Simulation summary

At the DFT-PBE level, In1 O3 Sc1 (R3c, no. 161) shows a volume of 12.6 Å³/atom.
According to DFT-PBE, a (010)-oriented Ag1 Cu1 S2 surface (P2₁/c, no. 14) (film 9.5 angstroms in thickness) has a density of states within about 0.2 eV of the Fermi level of 0.678 states/eV per atom.